Calculations on Y substituting for Sc (site 2 of 2) in Sc6PTe3Se2 [C2/m] (1 in 18) with GGA-PBEsol yield a density of states within about 0.4 eV of the Fermi energy of 0.468 states/eV per atom. Calculations on a neutral vacant Sn site (VSn) in hexagonal Mg-Ag-Sn compound Mg3Ag3Sn [P6_3/m] (supercell size: 28 atoms) with r²SCAN yield a density of states within about 0.4 eV of the Fermi energy of 0.311 states/eV per atom. Calculations on monoclinic Lu2PdPtSi2 (lutetium palladium platinum silicide) [Pc] with GGA-PBEsol (remark: doubtful: it relaxed to a cell whose proportions differ from the given one's by over 8%) yield a density of states within about 0.4 eV of the Fermi energy of 0.573 states/eV per atom and an enthalpy of mixing ΔH_mix from the I41md end members LuPtSi and LuPdSi of -0.747 meV atom⁻¹. Calculations on a neutral C interstitial in NaBa3Ru2O9 [P-3m1] (30-atom cell) with r²SCAN yield a density of states within about 0.4 eV of the Fermi energy of 0.492 states/eV per atom. Calculations on rhombohedral YIn3Te4 (yttrium indium telluride) [R-3m] with TM yield a density of states within about 0.4 eV of the Fermi energy of 0.307 states/eV per atom. Calculations on trigonal AlCuPtY3Mg3 [P3] with TASK yield a density of states within about 0.4 eV of the Fermi energy of 0.609 states/eV per atom. With GGA-PBEsol, we obtain for a neutral vacant La site (VLa) (site 3 of 3) in monoclinic La5Ir2O12 (lanthanum iridium oxide) [C2/m] (supercell size: 38 atoms) a density of states within about 0.4 eV of the Fermi energy of 0.455 states/eV per atom. With DFT-LDA, we obtain for a Ge atom occupying a Ti lattice site (GeTi) in corundum-type Ti2O3 (substituted fraction x = 1/16) a density of states within about 0.4 eV of the Fermi energy of 0.512 states/eV per atom. With r2SCAN+SOC, we obtain for a neutral vacant Au site (VAu) (next to 6 Au, 2 Ga and 4 Y) in triclinic Y-Au-Ga compound Y3Au7Ga4 [P-1] (supercell size: 28 atoms) (remark: doubtful: a label or description may not fit the structure that was computed) a density of states within about 0.4 eV of the Fermi energy of 0.426 states/eV per atom. With r²SCAN, we obtain for neutral O at an interstitial site (O_i) in cubic Sc-Ga compound Sc3Ga [Pm-3m] (supercell size: 32 atoms) a density of states within about 0.4 eV of the Fermi energy of 1.193 states/eV per atom. Calculations on 2H-TaSe2 with HSE06+D3(BJ) yield a density of states within about 0.4 eV of the Fermi energy of 0.567 states/eV per atom. Calculations on In substituting for Mg in CaMgLaAg [P4mm] (1 in 8) with GGA-PBEsol yield a density of states within about 0.4 eV of the Fermi energy of 0.848 states/eV per atom. With GGA-PBEsol, we obtain for a neutral As vacancy (8-fold site) in Ca2La4As3N2 [I4/mmm] (33-atom cell) a density of states within about 0.4 eV of the Fermi energy of 0.294 states/eV per atom. With TM, we obtain for orthorhombic TiMoSi (titanium molybdenum silicide) [Pnma] a density of states within about 0.4 eV of the Fermi energy of 0.509 states/eV per atom. Calculations on tetragonal Ta-Pd-Cu compound TaPd14Cu [P4/mmm] with r2SCAN+SOC yield a density of states within about 0.4 eV of the Fermi energy of 0.945 states/eV per atom. With AM05, we obtain for a Zn atom occupying a Ga lattice site (ZnGa) (4-fold site) in monoclinic Y-Pd-Ga compound Y2PdGa2 [C2/m] (dopant: Zn, 25%) a density of states within about 0.4 eV of the Fermi energy of 0.771 states/eV per atom. Calculations on orthorhombic HfTi2B4 (hafnium titanium boride) [Immm] with HISS yield a density of states within about 0.4 eV of the Fermi energy of 0.220 states/eV per atom. With optB88-vdW, we obtain for a Ni atom occupying an Al lattice site (NiAl) in khatyrkite (CuAl2) (dopant: Ni, 25%) a density of states within about 0.4 eV of the Fermi energy of 0.409 states/eV per atom. Calculations on famatinite Cu3SbS4 [I-42m] with DFT-LDA yield a density of states within about 0.4 eV of the Fermi energy of 0.263 states/eV per atom. Calculations on a neutral Cu vacancy in Cu3SbSe4 [P-43m] (32-atom cell) with HSEsol yield a density of states within about 0.4 eV of the Fermi energy of 0.308 states/eV per atom. With GGA-PBEsol, we obtain for a neutral vacant Mo site (VMo) in orthorhombic MoSi3C4 [Pmm2] (supercell size: 32 atoms) a density of states within about 0.4 eV of the Fermi energy of 0.283 states/eV per atom. Calculations on monoclinic Pt-Co-Ni-Al compound Pt2Co3Ni2Al7 [P2/m] with DFT-LDA yield a density of states within about 0.4 eV of the Fermi energy of 0.555 states/eV per atom, a spin polarisation near the Fermi level of -5.09 % and a max. atomic spin moment ms of 0.394 Bohr magnetons. Calculations on orthorhombic Fe-Co-Pt-Ni compound Fe3CoPtNi [Amm2] with GGA-PBEsol yield a density of states within about 0.4 eV of the Fermi energy of 1.100 states/eV per atom, a spin polarisation near the Fermi level of -23.99 % and a max. atomic spin moment ms of 2.621 Bohr magnetons. Calculations on a neutral Ir-on-Zr antisite in Zr2IrPt3Si4 [P-4m2] (40-atom cell) with GGA-PBEsol yield a density of states within about 0.4 eV of the Fermi energy of 0.325 states/eV per atom.